Calculated properties

Crystal  Symmetry  System  Method  Remark  Surface energy σ [J/m^2]  experiment
Zr3GeO8(100)  I-42m  -  r2SCAN  -  1.6  -
Sc5Co4Pd6Al4Sb(101)  I-4  -  r2SCAN  -  1.6  -
Mn2Co2Al3(001)  I4/mmm  -  r2SCAN  -  1.8  -
Mn2Fe5  P-1  (10-1) surface  r2SCAN  -  2.1  -
WCoB(001)  Pnma  no spin  r2SCAN  -  3.8  -
ZrFe3Co8Al4(100)  P4/mmm  -  r2SCAN  -  2.3  -
MnTh2N4  I4/mmm  (101) surface  r2SCAN  -  1.6  -
RbRa4B3N6(211)  Im-3m  -  r2SCAN  -  0.6  -
LaPd5(11-22)  P6/mmm  -  r2SCAN  -  1.5  -
Fe3Ge  Pm-3m  (111) surface  r2SCAN  -  1.8  -
FeBrCl2(010)  C2/c  -  r²SCAN+U+rVV10  -  0.1  -
FeCo3Ni2(10-10)  P-62m  -  r2SCAN  -  2.4  -
Zr2Ta2CuC3(10-10)  P63/mmc  -  r2SCAN  -  1.9  -
Hg4Po3Te(110)  P-43m  -  r²SCAN+rVV10  -  0.2  -
CsNa2SbSe4(100)  I-42m  -  r²SCAN+rVV10  -  0.3  -
LaFe5P3(101)  Pnma  -  r2SCAN  -  1.3  -
K4Pt5I6Cl12(11-1)  P-1  -  r2SCAN  -  0.1  -
MgPdW2O8  P42/mmc  (114) surface  r2SCAN  -  0.5  -
C15 LaNi2  Fd-3m  (110) surface, no spin  r2SCAN  perhaps lowered by a distortion  1.0  -
TiO2(010)  C2/c  -  r2SCAN  -  1.1  TiO2 (rutile, P42/mnm): mean surface energy 2.2 J/m² (surface enthalpy)
NaSrNbVO6(001)  P21  -  r2SCAN  -  0.9  -
Ca2MnAl3(02-21)  R-3m  -  r2SCAN  -  1.1  -
PdBe(111)  P213  -  r2SCAN  -  1.8  -
Ta3CoB3(001)  Cmcm  -  r2SCAN  -  3.6  -
PBrCl4(100)  P4/nmm  -  r²SCAN+rVV10  -  0.2  -
Co3Ni4Pt(100)  P4/mmm  -  r2SCAN  -  2.3  -
CaMgZr2N4(01-15)  R-3m  -  r2SCAN  -  1.5  -
Mn3Ir(10-10)  P63/mmc  -  r2SCAN  -  1.8  -
Ba2Sr(BO3)2  C2/m  (11-2) surface  r2SCAN  -  0.5  -
MnSb2  Pa-3  (111) surface  r2SCAN  -  0.6  -
NbV2Ga(001)  P42/mmc  -  r2SCAN  -  2.1  -
PtGaAl(0001)  R-3m  -  r2SCAN  -  0.9  -